Simulation summary

According to r2SCAN+rVV10, the etch step (*Ge)2(*SiH)Ge• + CF4(g) → (*Ge)2(*SiH)GeF + CF3(g) (the dangling bond taking F from CF4) on dimerized Si0.5Ge0.5(100)-(2×1) with all dimer atoms singly capped by hydrogen (1.22 nm² cell) (remark: one random arrangement of the alloy) has a Ge-F distance at the transition state (a bond that the reaction forms) of 2.06 Å, a F-C distance at the transition state (a bond that the reaction breaks) of 1.78 Å and a lower bound on the transition state's imaginary frequency of 579 cm-1. At the r2SCAN+rVV10 level, the etch step (*Ge)2(*GeH)Ge• + SF4(g) → (*Ge)2(*GeH)GeF + SF3(g) (the dangling bond taking F from SF4) on (2×1)-reconstructed Ge(100) surface with each dimer atom capped by a single H (1.28 nm² cell) shows a Ge-F distance at the transition state (a bond that the reaction forms) of 2.26 Å, a F-S distance at the transition state (a bond that the reaction breaks) of 1.91 Å and a lower bound on the transition state's imaginary frequency of 265 cm-1.